wurtzite GaN (P63mc), S on N's site next to a vacancy of Ga, charge 0, spin 1, about C1 symmetry, nucleus: Ga with 4 N at 1.93 to 1.97 Å, 1.93 Å from the atom with the most spin by DD-PBE0 on HSE06 geometries (remark: the isotropic part lacks core polarization) => isotropic hyperfine parameter a(⁶⁹Ga) -45.6 MHz, anisotropic part (A∥ − a_iso)/2 of the ⁶⁹Ga hyperfine interaction 0.39 MHz
β-gallium oxide (C2/m), defect pair of sulfur substituting for oxygen and carbon substituting for oxygen, charge +1, spin 1/2, on the O site with 3 Ga at a mean 1.91 Å and the O site with 3 Ga at a mean 1.91 Å, about C1 symmetry, nucleus: Ga with 5 O at 1.92 to 2.03 Å, 4.29 Å from the atom with the most spin by r²SCAN on HSE06 geometries (remark: this charge is never the stable one; the isotropic part lacks core polarization; in a test radical the isotropic part was over 25% off the all-electron value) => isotropic hyperfine parameter a(⁶⁹Ga) 29.7 MHz, anisotropic part (A∥ − a_iso)/2 of the ⁶⁹Ga hyperfine interaction 3.55 MHz